compound, space group, case, functional, electron affinity (EA) [eV]
MgPb3S3Se, Cm, "(010) surface, 8.2 Å film", HISS, 3.04
CsAcSSe, "R3m, #160", "(11-20) face, thickness t = 6.7 Å", sX-LDA, 2.07
KCNSe, "Pbcm, #57", "(010) face, thickness t = 10.0 Å", r²SCAN, 1.58
Ga2PSb, "I-42d, #122", "(110) face, thickness t = 8.2 Å", HSE06, 3.82
CuIn2Se3Cl, "Cm, #8", "(010) face, thickness t = 6.1 Å", PBEsol, 4.51
CdZn4S2Se3, "R3m, #160", "(11-20) face, thickness t = 7.9 Å", mBEEF, 3.84
TaAsO5, "P4/n, #85", "(100) face, thickness t = 10.0 Å", OFR2, 5.00
α-As, -, "2D slab, 1 ML", HSE06+D3(BJ), 3.54
SiGe, Pnnm, "(010) surface, 11.8 Å film, hydrogen-capped", PBEsol, 3.57
ScInS2, R-3m, "(11-20) surface, 7.4 Å film", PBEsol, 3.52
TlMnAsI6, "P312, #149", "(11-20) face, thickness t = 7.3 Å", r²SCAN, 3.92
KNaPdSe2, Cmc21, "(110) surface, 10.7 Å film", r²SCAN, 3.63